DFT results

According to LAK on r2SCAN geometries, an O atom (bonded to 2 In, 1 Ga and 1 Zn; 3.82 Å from the defect) at an O vacancy (charge +2; the missing O was bonded to 2 In, 1 Ga and 1 Zn; nearest metals Zn at 1.9 Å, Ga at 2.0 Å, In at 2.3 Å, In at 3.1 Å and In at 3.6 Å) in InGaZnO₄ in a low-density amorphous state at 5.24 g/cm³ (remark: such values missed their lab check; a learned potential made the glass; includes a lasting rearrangement of the glass) has a ¹⁷O C_Q of -3.27 MHz.